DFT results

- Ta3Nb2 [I4/mmm], Hf substituting for Ta (next to 4 Nb and 4 Ta), 1 in 15: r²SCAN a-axis lattice constant 3.318 Å, cell parameter along the c axis 16.50 Å, average distance from the dopant site to its 8 nearest neighbors 2.920 Å, relative change in mean atomic volume 0.777 %